Calculations on a germanium atom occupying a rhenium lattice site in cubic ReSTe [F-43m] (1 in 16) with SCAN (remark: doubtful: it includes the strain energy of another functional's geometry) yield a substitution energy E_sub of 1.5 eV.
With DFT-PBEsol, we obtain for a palladium atom occupying a tin lattice site in fluorite-type PtSn2 (1 in 16) (remark: doubtful) a substitution energy E_sub of 0.2 eV.
With r2SCAN+SOC, we obtain for Li substituting for Mg (site 1 of 2) in Mg3Pt12Ag [P4/mmm] (1 in 6) a substitution energy E_sub of 0.8 eV.
With MACE-MPA-0 (machine-learned potential), we obtain for a gold atom occupying a zirconium lattice site in CdI2-type ZrTe2 (1 in 9) (remark: doubtful: it includes the strain energy of another functional's geometry) a substitution energy E_sub of 3.4 eV.
With DFT (LDA), we obtain for an antimony atom occupying a sulfur lattice site (site 2 of 3) in trigonal Ga8Te5S3 [P3m1] (1 in 9) (remark: doubtful: it includes the strain energy of another functional's geometry) a substitution energy E_sub of 1.3 eV.
With DFT (r2SCAN), we obtain for an indium atom occupying a germanium lattice site in A15 Mo3Ge [Pm-3n] (1 in 8) a substitution energy E_sub of 1.2 eV.
Calculations on a tantalum atom occupying a copper lattice site in stannite-type Cu2CdSnTe4 (1 in 8) with hybrid DFT (HSE06) (remark: doubtful: it includes the strain energy of another functional's geometry) yield a substitution energy E_sub of 3.0 eV.
Calculations on Zn substituting for Pd in La5PdCu2 [Fmmm] (1 in 4) with PET-OMAD-S (machine-learned potential) yield a substitution energy E_sub of 1.1 eV.
With DFT-PBEsol, we obtain for Ta substituting for Ti in TiRhPdCu [Pmmm] (1 in 8) a substitution energy E_sub of 1.0 eV.
Calculations on a palladium atom occupying an aluminum lattice site in hexagonal Ti3Al [P63/mmc] (1 in 6) with DFT-PBEsol yield a substitution energy E_sub of 0.5 eV.
Calculations on Cr substituting for Fe in FeCo2Ga [Fm-3m] (1 in 8) with DFT (r2SCAN) yield a substitution energy E_sub of 0.9 eV.
With DFT (r2SCAN), we obtain for an indium atom occupying a palladium lattice site in tetragonal La2Pd2O5 [P42/m] (1 in 8) a substitution energy E_sub of -0.3 eV.
With DFT (r2SCAN), we obtain for a chromium atom occupying an indium lattice site in epsilon-In2S3 (1 in 12) a substitution energy E_sub of -0.4 eV.
Calculations on S substituting for Br in Cs2OsCl5Br [I4mm] (1 in 4) with PET-OMat-S (machine-learned potential) yield a substitution energy E_sub of 1.0 eV.
Calculations on a bismuth atom occupying a mercury lattice site (site 2 of 2) in tetragonal Hg2SiS4 [I-4] (1 in 10) with PET-OMAD-S (machine-learned potential) yield a substitution energy E_sub of 0.4 eV.
Calculations on Ni substituting for Co in CoPdP [P4/nmm] (1 in 8) with DFT (r2SCAN) yield a substitution energy E_sub of 0.2 eV.
With r2SCAN+rVV10, we obtain for an oxygen atom occupying a chlorine lattice site (site 2 of 3) in triclinic MoSCl3 [P-1] (1 in 24) (remark: doubtful: it includes the strain energy of another functional's geometry) a substitution energy E_sub of -0.5 eV.
With WC, we obtain for a gallium atom occupying a niobium lattice site in cubic Li3NbO4 [I-43m] (1 in 4) (remark: doubtful: it includes the strain energy of another functional's geometry) a substitution energy E_sub of 8.3 eV.
With r2SCAN+D3(BJ), we obtain for a titanium atom occupying a lanthanum lattice site in cubic La2Zr2O7 [Fd-3m] (1 in 8) (remark: doubtful: it includes the strain energy of another functional's geometry) a substitution energy E_sub of 3.2 eV.
Calculations on Si substituting for B in CaInB2O6 [R-3] (1 in 8) with DFT (r2SCAN) yield a substitution energy E_sub of -1.8 eV.
Calculations on a niobium atom occupying a tin lattice site in dolomite-type BaB2SnO6 (1 in 4) with AM05 (remark: doubtful: it includes the strain energy of another functional's geometry) yield a substitution energy E_sub of -2.6 eV.
With PET-OMat-S (machine-learned potential), we obtain for Nb substituting for Zr (8-fold site) in Mn5Si3-type Zr5Si3 [P63/mcm] (1 in 20) a substitution energy E_sub of 0.1 eV.
With DFT-PBEsol, we obtain for an aluminum atom occupying an indium lattice site in orthorhombic InB4P5 [Imm2] (1 in 5) (remark: doubtful: it relaxed to a cell whose proportions differ from the given one's by over 8%) a substitution energy E_sub of -1.4 eV.
Calculations on Pb substituting for Al (site 4 of 4) in ScHf2Al9 [P4/mmm] (1 in 36) with MACE-MPA-0 (machine-learned potential) yield a substitution energy E_sub of 1.6 eV.